First-principles data

strontium ruthenium tin fluoride (SrRuSnF) [No. 129]
functional: r2SCAN meta-GGA
density ρ: 6.48 g/cc
energy relative to competing phases: 158 meV per atom
E_coh per atom: 4.72 eV atom⁻¹
Fermi-level density of states: 0.27 per eV per atom